Simulation summary

SCC-DFTB (tight binding) predicts that the 3C-Ag (001) surface (10.1 Å thick layer) has a surface energy of 1.2 J m-2. Measurements on Ag (Fm-3m) find a mean surface energy of 1.14 J/m² (crystal-vapor).
PBEsol predicts that tetragonal KNi₂Se₂ in I4/mmm, No. 139 has a N(E) within ~0.4 eV of EF of 1.039 states/eV per atom.
PBEsol gives the monoclinic CoPdGe₂ (100) surface in P2₁, No. 4 (4.8 Å thick layer) a N(E) within ~0.2 eV of EF of 0.807 states/eV per atom.
SevenNet-0 (machine-learned potential) gives a neutral S antisite on the Zn site (site 5 of 6) in trigonal Zn₃S₂Se in P3m1, No. 156 (vs. pure elements, 36 atoms/cell) an E_form of 3.0 eV.
MS2 gives the orthorhombic GeSiO₄ (010) surface in Cmmm, No. 65 (6.1 Å thick layer) an ionization potential (IP) of 8.2 eV.
LDA predicts that the C49 TiSi₂ (100) surface in Cmcm, No. 63 (7.1 Å thick layer) has an E_vac − EF of 4.5 eV. In the lab, TiSi2 (Fddd) shows a work function of 4.1 eV.
r2SCAN predicts that hexagonal MoB₂ in P6₃/mmc, No. 194 has a N(E) within ~0.4 eV of EF of 0.271 states/eV per atom.
PBEsol gives the (001) surface of Co in Fm-3m (12.1 Å film) a surface energy of 3.0 J m-2. Experiment gives Co (Fm-3m) a mean surface energy of 2.282 J/m² (high temperature, near melting point).
PBEsol predicts that an ultrathin sheet of ScTeI has a computed largest energy gap near the Fermi level of 1.235 eV and a computed energy of the lowest unoccupied state relative to the highest occupied state of 1.235 eV.
r²SCAN+rVV10 predicts that PdCuSi4 in R-3m has an atomic volume of 15 Å³ per atom.
PBE gives a neutral Ag antisite on the Pb site in trigonal Ag₅Pb₂O₆ in P3̄1m, No. 162 (vs. pure elements, 26 atoms/cell) (remark: doubtful: it includes the strain energy of another functional's geometry) an E_form of 2.6 eV.
PBEsol predicts that the body-centered cubic Nb (111) surface (3.8 Å thick layer) has an E_vac − EF of 3.9 eV. When it is measured, the work function is 4.36 eV (bcc, single crystal, (111) face).
WC gives rhombohedral BAlSb₂ in R3m, No. 160 a N(E) within ~0.4 eV of EF of 0.072 states/eV per atom.
r2SCAN predicts that the zinc blende SiGe (110) surface (17.8 Å film with H-terminated surfaces) has a computed energy gap of 1.0 eV. Experiment gives Si0.5Ge0.5 (alloy, amorphous) an optical gap of 1.45 eV (film, hydrogenated a-Si,Ge:H, about 50 at.% Ge, glow discharge, Tauc plot).
PBE+D3(BJ) gives a Sn atom occupying an In lattice site in tetragonal InGaAl₂N₄ in P4̄2m, No. 111 (1/4 substitution) a computed largest energy gap near the Fermi level of 1.885 eV and a computed energy of the lowest unoccupied state relative to the highest occupied state of 0.000 eV.
MACE-MPA-0 (machine-learned potential) gives the orthorhombic ZrNiSi₂ (100) surface in Pmn2₁, No. 31 (9.6 Å thick layer) a surface energy of 1.6 J m-2.
PBE gives a Br atom occupying a Se lattice site (site 2 of 7) in trigonal W₄SSe₇ in P3m1, No. 156 (1/21 substitution) (remark: doubtful) a total spin magnetic moment of the cell of 0.000 μB and a highest spin magnetic moment among all atomic sites of 0.000 μB.
PBE+D3(BJ) predicts that the orthorhombic SnGeO₄ (010) surface in P2₁2₁2, No. 18 (5.1 Å thick layer) (remark: doubtful: it includes the strain energy of another functional's geometry) has a surface energy of 1.4 J m-2.
GFN1-xTB (tight binding) predicts that a neutral W antisite on the Mo site in hexagonal NbWMo₂Se₈ in P6̄m2, No. 187 (36 atoms per supercell) has a N(E) within ~0.4 eV of EF of 0.294 states/eV per atom.
PBE predicts that tetragonal Zr₂Au₃In₃ in P4̄m2, No. 115 has an a-axis length of 4.307 angstrom, a lattice constant c of 8.850 angstrom, a density ρ of 11.30 g/cc, a mean nearest-neighbor separation of 3.042 angstrom and a mean bond length at the Zr site for 12-fold coordination of 3.074 angstrom.
r2SCAN gives GeSi2N4 in Imma an a-axis length of 5.574 angstrom, a lattice constant b of 5.594 angstrom and a lattice constant c of 7.897 angstrom.
PBEsol gives tetragonal ThNi₂Ge₂ in I4/mmm, No. 139 (at a (001) biaxial strain of +0.75%, indices referred to the ordered structure's axes) a N(E) within ~0.4 eV of EF of 0.666 states/eV per atom.
PBEsol gives monoclinic TiGeSi in C2/c, No. 15 an a-axis length of 4.878 angstrom, a lattice constant b of 8.362 angstrom, a lattice constant c of 4.950 angstrom, a density ρ of 5.615 g/cc, a mean nearest-neighbor separation of 2.563 angstrom and a β (conventional cell) of 119.5 deg.
r²SCAN+rVV10 predicts that an ultrathin sheet of monoclinic SnPtS₂Se₂ in C2/m, No. 12 (1 layer thick) has an ionization potential (IP) of 5.8 eV.
PBE gives tetragonal Ni₃AuIn₂ in I4mm, No. 107 (remark: doubtful: it includes the strain energy of another functional's geometry) an enthalpy of formation of 0.0 eV atom⁻¹.
PBEsol predicts that the (0001) surface of geikielite (MgTiO3) in R-3 (13.9 Å film) has a surface energy of 1.1 J m-2.
PBE gives AlIn5P3As3 in Cm an atomic volume of 27 Å³ per atom.
PBE+D3(BJ) gives monoclinic LiAlS₂ in C2, No. 5 an orientationally averaged electronic relative permittivity εr,∞ of 4.799.
PBEsol predicts that a neutral O vacancy (site 1 of 2) in anhydrite (CaSO4) in Cmcm (48-atom cell, from the pure elements) has an E_form of 3.1 eV.
PBEsol predicts that the (11-20) surface of TaNbC2 in P-6m2 (7.6 Å film) has a surface energy of 2.8 J m-2.
PBE predicts that the (111) surface of NiSi2 in Fm-3m (9.3 Å film) has a surface energy of 1.0 J m-2.
r2SCAN predicts that the PbSb2O6-type CaSb₂O₆ (112̄0) surface in P3̄1m, No. 162 (10.6 Å thick layer) has a mean nearest-neighbor separation of 1.992 angstrom, a z_max − z_min of the slab's atomic positions of 9.835 angstrom and a shortest nearest-neighbor distance of 1.849 angstrom.